compound & case & method & remark & result \\
\hline
clean Mo(110) surface & reaction GaMe3 → C3H8Ga* + H* (by C-H scission; GaMe3 = trimethylgallium) at a full inhibitor layer of aniline (bound by aniline → C6H6N* + ½ H2; 2.6 per nm²), 1.54 nm² cell & r2SCAN+rVV10 & the inhibitors move aside, over an unknown barrier & Bader net atomic charge of the reacting C at the saddle point -0.69 e; Bader net atomic charge of the reacting H at the saddle point -0.09 e \\
clean Ru(0001) surface & reaction Ru(tmm)(CO)3 → Ru(tmm)(CO)2* + CO* (Ru(tmm)(CO)3 = tricarbonyl(trimethylenemethane)ruthenium) at a full inhibitor layer of butylamine (bound by BuNH2 → C4H10N* + ½ H2; 2.5 per nm²), less one molecule per cell,, 1.57 nm² cell & r2SCAN+rVV10 & - & Bader net atomic charge of the reacting C at the saddle point 0.75 e \\
clean Cu(111) surface & reaction pyridine → C5H4N* + H* (by C-H scission), 0.88 nm² cell & r2SCAN+rVV10 & - & Bader net atomic charge of the reacting C at the saddle point 0.34 e; Bader net atomic charge of the reacting H at the saddle point -0.09 e \\
clean W(110) surface & reaction Ru(tmm)(CO)3 → C7H5O3Ru* + H* (by C-H scission; Ru(tmm)(CO)3 = tricarbonyl(trimethylenemethane)ruthenium) at a full inhibitor layer of trimethoxy(propyl)silane (bound by Si(nPr)(OMe)3 → SiC5H13O2* + CH2O* + ½ H2; 2.0 per nm²), less one molecule per cell,, 1.48 nm² cell & r2SCAN+rVV10 & the reference layer relaxed to a lower form & Bader net atomic charge of the reacting C at the saddle point -0.62 e; Bader net atomic charge of the reacting H at the saddle point -0.15 e \\
clean Pt(111) surface & reaction Mo(NtBu)2(NMe2)2 → C12H29MoN4* + H* (by C-H scission; Mo(NtBu)2(NMe2)2 = bis(tert-butylimido)bis(dimethylamido)molybdenum), 1.07 nm² cell & r2SCAN+rVV10 & its electronic state is in doubt & Bader net atomic charge of the reacting C at the saddle point 0.22 e; Bader net atomic charge of the reacting H at the saddle point 0.11 e \\
4H-SiC(0001) with all surface Si atoms passivated by one OH each & etch step (*C)3Si(OH) + HF(g) → (*C)2SiF(OH) + *CH (HF breaking the Si-C back bond), 0.98 nm² cell & r2SCAN+rVV10 & on the hexagonally stacked one of this polytype's two terraces; charges from the smooth valence density & partial charge (Bader) on the reacting carbon at the transition state -2.60 e; partial charge (Bader) on the reacting silicon at the transition state 2.88 e; partial charge (Bader) on the reacting fluorine at the transition state -0.80 e; partial charge (Bader) on the reacting hydrogen at the transition state 0.56 e \\